Calculated properties

Within r2SCAN+rVV10, Ba₈Rh₂O (space group C2/m, No. 12) is found to have a layer net moment of 0.55 μB per formula unit, a layer thickness between outermost nuclei of 3.38 Å, a layer spacing in the crystal of 7.34 Å and a shortest contact between layers of 4.62 Å.
tantalum disulphide (TaS₂) (space group Fmm2, No. 42) was studied in r2SCAN+rVV10, where its layer net moment equals 0.70 μB per formula unit, its layer thickness between outermost nuclei equals 3.11 Å, its layer spacing in the crystal equals 6.23 Å and its shortest contact between layers equals 3.54 Å.
Mn₃PtTe₈ (space group R-3m, No. 166) was studied in r2SCAN+rVV10, where its layer net moment equals 9.25 μB per formula unit, its layer thickness between outermost nuclei equals 3.12 Å, its layer strain when freed equals -1.7 %, its layer spacing in the crystal equals 6.19 Å and its shortest contact between layers equals 3.87 Å.
V2Se3S (space group Pm) was studied in r2SCAN+rVV10, where its layer net moment equals 2.16 μB per formula unit, its layer thickness between outermost nuclei equals 3.11 Å, its layer spacing in the crystal equals 5.91 Å and its shortest contact between layers equals 3.44 Å.
Cu₂CrCl₆ (space group P-1, No. 2) was studied in r2SCAN+U+rVV10, where its layer net moment equals 2 μB per formula unit, its layer thickness between outermost nuclei equals 2.82 Å, its layer spacing in the crystal equals 5.72 Å and its shortest contact between layers equals 3.54 Å.
Within r2SCAN+rVV10, La3N2 (space group R-3m) is found to have a layer net moment of 0.16 μB per formula unit, a layer thickness between outermost nuclei of 5.70 Å, a layer strain when freed of 0.4 %, a layer spacing in the crystal of 9.71 Å and a shortest contact between layers of 4.40 Å.
Within r2SCAN+rVV10, MnAlTe₄ (space group P2/m, No. 10) is found to have a layer net moment of 2.89 μB per formula unit, a layer thickness between outermost nuclei of 3.34 Å, a layer spacing in the crystal of 6.31 Å and a shortest contact between layers of 3.84 Å.
Within r2SCAN+rVV10, CoTa₂Se₅ (space group Cmcm, No. 63) is found to have a layer net moment of 0.87 μB per formula unit, a layer thickness between outermost nuclei of 4.42 Å, a layer strain when freed of 0.0 %, a layer spacing in the crystal of 6.52 Å and a shortest contact between layers of 3.72 Å.